Computed values

Q: What does HSE06 on r²SCAN geometries give for an In atom (bonded to 5 O at 2.06 to 2.41 Å) in amorphous mixed oxide of indium, gallium and zinc in the atomic proportions 3:1:1 (pristine, quenched model 7) (remark: such values missed their lab check, which had only other elements; a learned potential made the glass; the sign means little, as η is near 1)?
A: The ¹¹⁵In nuclear quadrupole coupling constant (C_Q) is 251 MHz.

Task: estimate the r²SCAN result for the O–O complex (O_i–O_i) in ZnGaInO4 in P2/m (ordered cations, spin moment of 0 μB in the 0 charge state and 1 μB in the -1 charge state, with the 0 state in a metastable geometry) (remark: it has rearranged away from the named sites; one charge is never the lowest (negative U); the pair isn't bound at some charges; this method missed its lab check).
Answer: (0/-) thermodynamic transition level above the valence band edge 0.95 eV and (0/-) thermodynamic transition level below the conduction band edge 0.84 eV